First-principles data

When a Si atom (bonded to 2 C and Cl, and to O of the surface) of intact adsorbed SiMe2Cl2 on monoclinic HfO$_{2}$(-111) hydroxylated to 2.3 bridged and 2.3 terminal OH groups/nm² (coverage 0.76 per nm²) is calculated with PBEsol ΔSCF on r2SCAN+rVV10 geometries (remark: not checked against measurements; partly dissociated, with a bond stretched by over 18%; at best metastable, as a reacted form is lower), the core-level Si 2p3/2 binding-energy shift (relative to Si bonded to 2 C and 2 Cl in gaseous SiMe2Cl2) is -0.94 eV.